First-principles data

HfSSe in P1, Sb incorporated on the Se sublattice (site 1 of 5), 1 in every 10 substituted; PBEsol (remark: doubtful); net spin moment of the cell: 0.277 μB; largest spin moment on one atom: 0.125 μB
Ti$_{8}$AgPdZn$_{2}$ intermetallic in I4/mmm; PET-OMat-S (machine-learned potential); bulk modulus: 109 GPa
Hf$_{2}$ZrPd$_{9}$ intermetallic in P4/mmm, neutral Hf vacancy, 24-atom cell, μ$_{i}$ = μ$_{i}$(pure element); optB88-vdW (remark: doubtful: it includes the strain energy of another functional's geometry); defect formation energy: 3.74 eV
Hf$_{2}$PtS$_{3}$Se$_{3}$ in Cm; rVV10; energy of formation: -1.07 eV per atom
NbMo$_{3}$ intermetallic in Fm$\bar{3}$m, Mn incorporated on the Mo sublattice (next to 8 Mo), dopant: Mn, 4.17%; vdW-DF-cx; density of states within about 0.4 eV of the Fermi level: 0.572 states/eV per atom
Cu$_{2}$CdSiTe$_{4}$ in Pmn2$_{1}$; SevenNet-l3i5+D3(BJ) (machine-learned potential); shear modulus (Hill average): 17.03 GPa; Young's modulus (Hill average): 46.25 GPa; highest zone-centre vibration of the computed cell: 348.0 cm⁻¹; Poisson's ratio (Hill average): 0.358; longitudinal speed of sound in a polycrystal: 3.610 km/s; transverse speed of sound in a polycrystal: 1.697 km/s
Ta$_{4}$Pd intermetallic in Fmmm, (010) facet, slab thickness = 9.0 Å; r2SCAN; density of states within about 0.2 eV of the Fermi level: 0.956 states/eV per atom
CuAlSSe in Cc; PBEsol; volume: 19.6 Å³ per atom
ZrNbCGe in P$\bar{3}$m1; r2SCAN; density of states within about 0.4 eV of the Fermi level: 0.377 states/eV per atom
TaIr intermetallic, (101) film, parent-cubic {210} orientation, with a thickness of about 11 Å; HSE06; calculated band gap: 0.00 eV
barium ruthenate in Imma; PBEsol (remark: doubtful); largest spin moment on one atom: 1.057 μB
VGeSb, (100) film, thickness: approx. 7 Å, indexing: ordered cell, substitution: Ti for outermost V; PBEsol; density of states within about 0.2 eV of the Fermi level: 0.751 states/eV per atom